r2SCAN+rVV10, harmonic run on KScS2 (R-3m), element: K finished: lowest zone-center optical phonon frequency (dispersion-corrected r2SCAN, negative if imaginary) = 123 cm-1, frequency of the top phonon branch at Γ at the r2SCAN level, ignoring LO-TO splitting = 340 cm-1, r2SCAN frequency of the softest cell-doubling mode (imaginary shown as negative) = 66 cm-1, r2SCAN most negative phonon frequency (0 if no imaginary modes) = 0 cm-1, max. phonon freq. (r2SCAN) = 380 cm-1, mean phonon wavenumber at the r²SCAN level = 201 cm-1
r2SCAN+rVV10, harmonic run on rhombohedral KScTe2 (#160), element: K finished: lowest zone-center optical phonon frequency (dispersion-corrected r2SCAN, negative if imaginary) = 92 cm-1, frequency of the top phonon branch at Γ at the r2SCAN level, ignoring LO-TO splitting = 248 cm-1, r2SCAN frequency of the softest cell-doubling mode (imaginary shown as negative) = 32 cm-1, r2SCAN most negative phonon frequency (0 if no imaginary modes) = 0 cm-1, max. phonon freq. (r2SCAN) = 256 cm-1, mean phonon wavenumber at the r²SCAN level = 121 cm-1